[PET-OMAD-S (machine-learned potential)] ScZrGa2 (Pmmm), (110) surface plane, slab thickness = 4.8 Å: surface energy = 1.46 J/m²
[PET-OMat-S (machine-learned potential)] RuNi3 (Pmmn), (100) surface plane, slab thickness = 6.2 Å: surface energy = 2.07 J/m²
[PBE] Hf2CO (R-3m), (10-10) surface plane, slab thickness = 5.6 Å (remark: doubtful: it includes the strain energy of another functional's geometry): surface energy = 2.55 J/m²
[PBEsol] TiSiO4 (Cmmm), (100) surface plane, slab thickness = 12.6 Å: surface energy = 0.92 J/m²
[r2SCAN+D3(BJ)-ATM] Nb2AsP (Imm2), (010) surface plane, slab thickness = 11.9 Å: surface energy = 2.91 J/m²
[PBEsol] SrF2 (Pnma), (001) surface, 7.4 Å film: surface energy = 0.52 J/m²; vs observed: SrF2 (fluorite, Fm-3m): surface energy = 0.356 J/m² (controlled cleavage)
[PBE] Y2ScGaN4 (R3m), (11-20) surface plane, slab thickness = 8.2 Å (remark: doubtful: it includes the strain energy of another functional's geometry): surface energy = 1.87 J/m²
[PBE] PdNiGe2 (Pmn21), (100) surface plane, slab thickness = 7.0 Å (remark: doubtful: it includes the strain energy of another functional's geometry): surface energy = 1.22 J/m²
[MACE-MPA-0 (machine-learned potential)] Al4PAsSb2 (Cm), (010) surface plane, slab thickness = 10.4 Å: surface energy = 0.52 J/m²
[rigid-ion Morse (force field)] argutite (GeO2), (001) surface plane, slab thickness = 11.6 Å: surface energy = 2.53 J/m²
[MACE-MPA-0+D3(BJ) (machine-learned potential)] Sr2ZrSnO6 (I4/m), (100) surface plane, slab thickness = 8.7 Å: surface energy = 1.42 J/m²
[PBEsol] Ag3PS4 (Pmn21), (100) surface, 15.1 Å film: surface energy = 0.31 J/m²
[BLYP] Ga (Cmce), (100) surface plane, slab thickness = 6.8 Å (remark: doubtful: it includes the strain energy of another functional's geometry): surface energy = 0.22 J/m²; vs observed: Ga (Cmce): mean surface energy = 0.77 J/m² (293 K)
[MACE-MPA-0+D3(BJ) (machine-learned potential)] β-Ag2Se, (100) surface plane, slab thickness = 9.0 Å: surface energy = 0.63 J/m²
[LDA] wurtzite InN, (10-10) surface plane, slab thickness = 9.2 Å (remark: doubtful: it includes the strain energy of another functional's geometry): surface energy = 1.43 J/m²
[PET-MAD-S 1.6 (machine-learned potential)] HfZr2N3 (I4/mmm), (110) surface plane, slab thickness = 4.5 Å: surface energy = 1.59 J/m²